DFT results

Q: What does DFT (PBEsol) give for tetragonal calcium molybdate in P4/nbm?
A: The wavenumber of the lowest-lying optical phonon at the Brillouin zone centre (negative if imaginary) is 64.37 cm^-1.

Task: estimate the PET-OMat-S (machine-learned potential) result for tetragonal Sr3MgIn2 in P4/mmm.
Answer: wavenumber of the lowest-lying optical phonon at the Brillouin zone centre (negative if imaginary) 51.10 cm^-1

Task: estimate the DFT-LDA result for tetragonal cobalt disilicide in I4/mcm.
Answer: wavenumber of the lowest-lying optical phonon at the Brillouin zone centre (negative if imaginary) 176.3 cm^-1

Q: What does DFT (r2SCAN) give for trigonal Ga2Al4AsSb5 in P3m1?
A: The wavenumber of the lowest-lying optical phonon at the Brillouin zone centre (negative if imaginary) is 32.49 cm^-1.

Q: What does DFT (PBEsol) give for rhombohedral Ga3AlAs2Sb2 in R3m?
A: The wavenumber of the lowest-lying optical phonon at the Brillouin zone centre (negative if imaginary) is 38.33 cm^-1.

Task: estimate the HSE06+D3 result for orthorhombic PNO2F6 in Cmmm (2 GPa).
Answer: wavenumber of the lowest-lying optical phonon at the Brillouin zone centre (negative if imaginary) 28.72 cm^-1

Task: estimate the r2SCAN+rVV10 result for HfMo4Se9Te in P3m1.
Answer: wavenumber of the lowest-lying optical phonon at the Brillouin zone centre (negative if imaginary) 14.27 cm^-1

Q: What does DFT-LDA give for RbCsBr2 in R-3m?
A: The wavenumber of the lowest-lying optical phonon at the Brillouin zone centre (negative if imaginary) is 61.11 cm^-1, the average electronic part of the relative permittivity is 2.777, the long-wavelength index of refraction (isotropic average) is 1.666 and the birefringence (n_e − n_o) is 0.003.

Q: What does DFT-LDA give for orthorhombic Al2In2N2PAs in Pmm2 (+2% (100) biaxial strain)?
A: The wavenumber of the lowest-lying optical phonon at the Brillouin zone centre (negative if imaginary) is 84.52 cm^-1.

Task: estimate the MACE-MPA-0 (machine-learned potential) result for tetragonal In4SnSb in P4mm.
Answer: wavenumber of the lowest-lying optical phonon at the Brillouin zone centre (negative if imaginary) 20.04 cm^-1

Task: estimate the rVV10 result for orthorhombic SbAsS3 in Pmn21.
Answer: wavenumber of the lowest-lying optical phonon at the Brillouin zone centre (negative if imaginary) -50.11 cm^-1

Task: estimate the MEAM (force field) result for tetragonal CrMn2Ni in P4/mmm.
Answer: wavenumber of the lowest-lying optical phonon at the Brillouin zone centre (negative if imaginary) 167.0 cm^-1

Q: What does DFT (PBEsol) give for ScTiAuGa in P4mm?
A: The wavenumber of the lowest-lying optical phonon at the Brillouin zone centre (negative if imaginary) is 93.49 cm^-1, the 300 K lattice-scattering resistivity in the basal plane is 31.27 μΩ-cm, the ρ_c (phonon-limited, 300 K) is 50.79 μΩ-cm, the electron-phonon coupling constant λ is 0.402 and the electronic MFP λ_e (T = 300 K) is 3.740 nm.

Q: What does DFT (r2SCAN) give for rhombohedral potassium lanthanum sulfide in R-3m (uniaxial [1-100] strain of -1.5%)?
A: The wavenumber of the lowest-lying optical phonon at the Brillouin zone centre (negative if imaginary) is 95.29 cm^-1, the average electronic part of the relative permittivity is 4.362 and the long-wavelength index of refraction (isotropic average) is 2.088.

Q: What does hybrid DFT (HSE06) give for monoclinic Pb2Zn2SeSTe2 in Pm?
A: The wavenumber of the lowest-lying optical phonon at the Brillouin zone centre (negative if imaginary) is 34.72 cm^-1.

Q: What does r2SCAN+D3(BJ) give for rhombohedral GeSbSe3 in R-3 (uniaxial [1-100] strain of -0.5%)?
A: The wavenumber of the lowest-lying optical phonon at the Brillouin zone centre (negative if imaginary) is 32.48 cm^-1.